Simulation summary

Within r2SCAN+rVV10, CoPtCu10 (No. 12) is found to have a net magnetic moment μ of 0.15 μB per atom. MnAl2S2Se2 (P1) was studied in LDA+U, where its net magnetic moment μ equals 0.71 μB per atom. Within DFT-PBEsol, Sr2MnSO6 (No. 225) (remark: not the ground state) is found to have a net magnetic moment μ of 0.50 μB per atom. VCuNi (No. 187) (lattice parameters set to VPtNi values) was studied in optB86b-vdW (remark: doubtful), where its net magnetic moment μ equals 0.00 μB per atom. Nb2Mn3Si (No. 166) was studied in DFT-HSE06, where its net magnetic moment μ equals 1.33 μB per atom. Mn2OsSi (No. 47) ((100) in-plane biaxial strain of -1.2%) was studied in OFR2 (remark: doubtful), where its net magnetic moment μ equals 0.50 μB per atom. Within DFT-HSE06, CsVSe2 (No. 15) is found to have a net magnetic moment μ of 0.50 μB per atom. Within DFT-r2SCAN, Sc3Rh3Fe2CoCd3 (No. 44) (remark: doubtful: it relaxed to a cell whose proportions differ from the given one's by over 8%) is found to have a net magnetic moment μ of 0.45 μB per atom. Within DFT-PBEsol, RuCo2Ga (Fm-3m) is found to have a net magnetic moment μ of 1.04 μB per atom. Within DFT-r2SCAN, CaRhCoP2 (No. 119) (applied [110]–[001] shear of +4.5%) is found to have a net magnetic moment μ of 0.25 μB per atom. rutile VO2 (P42/mnm) (at 4.5 GPa) was studied in TASK, where its net magnetic moment μ equals 0.33 μB per atom. Gd3AlC (No. 221) ((001) in-plane biaxial strain of -1.2%) was studied in HSEsol, where its net magnetic moment μ equals 4.24 μB per atom. CrCoGe (No. 194) was studied in DFT-HSE06, where its net magnetic moment μ equals 1.38 μB per atom. NiGa2Se4 (No. 121) was studied in DFT (LDA), where its net magnetic moment μ equals 0.00 μB per atom. Within DFT-HSE06, Pt3Ni2Au (No. 123) (pressure: 5 GPa) is found to have a net magnetic moment μ of 0.52 μB per atom. Within WC, BeCuF4 (No. 14) is found to have a net magnetic moment μ of 0.17 μB per atom. corundum vanadium sesquioxide ((10-10) in-plane biaxial strain of -2%) was studied in MGGAC, where its net magnetic moment μ equals 0.80 μB per atom. Within OFR2, In2MnZnF6 (No. 225) ((110) biaxial strain, ε∥ = +2%, ε⊥ = 0) is found to have a net magnetic moment μ of 0.50 μB per atom. MnCd3Te4 (P-43m) was studied in DFT-r2SCAN (remark: not the ground state), where its net magnetic moment μ equals 0.62 μB per atom. OsNO2F6 (No. 65) (pressure: 6 GPa) was studied in DFT (LDA), where its net magnetic moment μ equals 0.30 μB per atom. Within DFT (LDA), Lu2Mn3NiSi4 (No. 21) is found to have a net magnetic moment μ of 0.38 μB per atom. Within WC, Co2AgAl (No. 156) (+2% strain applied along the [1-100] axis) is found to have a net magnetic moment μ of 0.80 μB per atom. MoCo3 (No. 221) was studied in LAK, where its net magnetic moment μ equals 1.78 μB per atom. CrMn2Pt (No. 123) was studied in DFT-HSE06 (remark: doubtful), where its net magnetic moment μ equals 0.99 μB per atom.